r2SCAN meta-GGA gives an In atom (bonded to 5 O; 3.77 Å from the defect) at an O vacancy (charge +2; the missing O was bonded to 2 In, 1 Ga and 1 Zn; nearest metals Zn at 2.2 Å, In at 2.5 Å, In at 2.6 Å, Ga at 3.0 Å and Ga at 3.3 Å) in underdense amorphous InGaZnO4 of density 5.53 g/cm³ (remark: such values missed their lab check, which had only other elements; a learned potential made the glass; includes a lasting rearrangement of the glass) a ¹¹⁵In C_Q of 318 MHz and an electric field gradient asymmetry parameter of 0.71.